compound, case, functional, remark, result
"bare, unpassivated (100) TiN", "O atom (bonded to C; O-C 1.14 Å) of intact adsorbed W(CO)6, coverage 0.86 per nm²", r²SCAN ΔSCF on r²SCAN+rVV10 geometries, "its lab check passed, but had no case like this; a charge-transfer final state, so the main line may lie higher", "O 1s binding energy (referenced to the Fermi level, calibrated to one measured line) 533.58 eV"
I–Si bond scission of SiI* to I* + Si* over the Si termination of tetragonal WSi₂(112), -, optB88-vdW//rev-vdW-DF2, the same calculation in rev-vdW-DF2 missed its lab check, forward activation barrier from the adsorbed reactant 0.06 eV
a-InGaZnO₄ obtained at a quenching rate of 270 K ps⁻¹, "In atom (neighbours O at 2.10, 2.17, 2.20, 2.23, 2.24 and 2.32 Å; nearest metal Zn at 2.96 Å; 2.81 Å from the defect) at interstitial H (charge +1; as a hydroxyl; nearest metals Zn at 2.4 Å, Zn at 2.5 Å, Ga at 2.6 Å, In at 2.8 Å and Zn at 2.8 Å)", LAK on r²SCAN geometries, "such values missed their lab check, which had only other elements; a learned potential made the glass; includes a lasting rearrangement of the glass; the sign means little, as η is near 1", C_Q(¹¹⁵In) -226 MHz; quadrupolar asymmetry parameter ηQ 0.91
amorphous HfO₂ surface with an OH density of 6.7 nm⁻², "reaction O-H* + HfCp(NMe2)3 → O-Hf(C5H5)(NMe2)2* + HNMe2 (HfCp(NMe2)3 = (cyclopentadienyl)tris(dimethylamido)hafnium) at a full inhibitor layer of butylamine (bound by BuNH2 + OH* → C4H10N* + H2O; 4.2 per nm²), 1.19 nm² cell, gas at 10 Pa", transition-state theory on rev-vdW-DF2//r²SCAN+rVV10, "not checked against measurements; a higher saddle may lie on the way; a spectator ligand has slipped on or left its metal; a surface atom is drawn up, over an unknown barrier; from a constrained structure, not a true saddle; one patch of a glass that a learned potential made; the separated products may be too high; the true top may be higher; with estimated vibrations", "common logarithm of the net per-site reaction rate in s⁻¹ at 150 °C, competition from other reactions ignored -37.7; common logarithm of the net per-site reaction rate in s⁻¹ at 250 °C, competition from other reactions ignored -31.9; common logarithm of the net per-site reaction rate in s⁻¹ at 350 °C, competition from other reactions ignored -27.9"
"S–Ti pair (neutral atoms, isolated)", "lowest electronic state found, classical scattering by the repulsive part of the potential, by centre-of-mass energy", scalar-relativistic LDA, not checked against measurements, transport cross-section σtr at E = 100 eV 3.12 Å²; transport cross-section σtr at E = 300 eV 1.89 Å²; transport cross-section σtr at E = 1000 eV 0.879 Å²; transport cross-section σtr at E = 3000 eV 0.390 Å²
Pt_5 on bare wz-ZnO(10-10), lowest flat-lying form, r²SCAN+rVV10, the flat form isn't level, d_min(Pt-Pt) in the cluster 2.49 Å; nearest-neighbor distance to a surface O atom 2.06 Å; cluster net charge from Bader analysis -0.10 e; cluster net spin magnetic moment from Hirshfeld analysis 0.0 μ_B; cluster adhesion energy referenced to the unrelaxed gas-phase cluster in its supported shape (positive means bound) 7.60 eV
gas-phase dissociative electron attachment e⁻ + MeSH → CH3⁻ + SH, parent molecule: methanethiol, ωB97M-V//ωB97X-D3(BJ), not checked against measurements, thermodynamic energy threshold E_thr at 0 K 3.11 eV
a single Cu adatom on Mo(110) with Ga in a quarter of its top layer, -, r²SCAN+rVV10, the added element's arrangement is assumed, "shortest adatom–Mo bond length at the global-minimum site 2.52 Å; adsorption height at the most stable site, measured from the clean surface's topmost atom 1.62 Å; Bader charge at the most stable site -0.26 e; magnitude of the adatom's Hirshfeld magnetic moment (spin only) at the lowest-energy site 0.00 μ_B"